Ru(0001), with a quarter layer of O in hcp hollows (2×2), surface Ru atom (bonded to O and 9 Ru, and to C of the adsorbate; 1.0 Å below the adsorbate-free surface's top heavy atom) beside the adsorbed product of the step Ru(EtCp)2 → C14H17Ru* + H* (Ru(EtCp)2 dissociates at a C-H bond of an ethyl's CH3), coverage 0.99 per nm²; r2SCAN+rVV10 (remark: the product may have lower forms); bond length d(Ru-O) 2.04 Å; lower end of the Ru–Ru bond-length range 2.54 Å; length of the longest ruthenium–ruthenium bond 2.88 Å; r(Ru_surf–C_ads) 2.18 Å